With r2SCAN+rVV10, we obtain for α-Li2O(111) grown on rhombohedral Al4C3(0001) a work of separation per unit area of 1.73 J/m2, a minimum interfacial distance of 2.02 Å and a dipole potential step across the interface of -3.21 eV. With r2SCAN+rVV10 with HSE06 band edges, we obtain for cubic Rb2Te(111) contacted by hexagonal Zn(0001) (remark: this method failed a lab check: a barrier's change between two metals on one substrate) an n-type Schottky barrier of 0.699 eV and a p-type Schottky barrier of 1.82 eV.